First-principles data

compound	functional	remark	0 K thermochemical threshold energy [eV]
gas-phase dissociative electron attachment e⁻ + In(SiMe3)Cl2 → In(SiMe3)Cl + Cl⁻	ωB97M-V//ωB97X-D3(BJ)	not checked against measurements	0.42
the gas-phase dissociative electron attachment e⁻ + Sn(SiH3)4 → Sn(SiH3)3 + SiH3⁻	ωB97M-V//ωB97X-D3(BJ)	not checked against measurements	1.31
gas-phase ion-pair formation e⁻ + CdMe → Cd⁺ + CH3⁻ + e⁻	B2GP-PLYP-D3(BJ)//ωB97X-D3(BJ)	not checked against measurements	9.25
gas-phase dissociative ionization e⁻ + Si(OH)3(OEt) → Si(OH)2(OEt) + OH⁺ + 2 e⁻	B2GP-PLYP-D3(BJ)//ωB97X-D3(BJ)	not checked against measurements	18.75
the gas-phase dissociative electron attachment e⁻ + PClBr2 → PBr2⁻ + Cl	ωB97M-V//ωB97X-D3(BJ)	not checked against measurements	1.42
the gas-phase ion-pair formation e⁻ + SiClBr → SiBr⁺ + Cl⁻ + e⁻	B2GP-PLYP-D3(BJ)//ωB97X-D3(BJ)	not checked against measurements	8.05
gas-phase dissociative electron attachment e⁻ + Hf(SiMe3)Cl3 → HfCl3 + SiMe3⁻	ωB97M-V//ωB97X-D3(BJ)	not checked against measurements	1.83
gas-phase dissociative ionization e⁻ + RhMeF → RhF + CH3⁺ + 2 e⁻	PBE0-D3(BJ)//ωB97X-D3(BJ)	not checked against measurements	12.20
the gas-phase dissociative ionization e⁻ + SnMe(OH)2 → Sn(OH)2⁺ + CH3 + 2 e⁻	r²SCAN-D4//ωB97X-D3(BJ)	not checked against measurements	10.01
electron-impact fragmentation of WH2Cl gas into a rearranged WH2⁺ cation and the atomic anion Cl⁻	ωB97M-V//ωB97X-D3(BJ)	not checked against measurements	9.24
the gas-phase dissociative ionization e⁻ + WOCl4(PMe3) → WOCl4⁺ + PMe3 + 2 e⁻	r²SCAN-D4//ωB97X-D3(BJ)	not checked against measurements	11.24
gas-phase dissociative electron attachment e⁻ + SnMe3(GeH3) → SnMe2(GeH3) + CH3⁻	B2GP-PLYP-D3(BJ)//ωB97X-D3(BJ)	not checked against measurements	2.90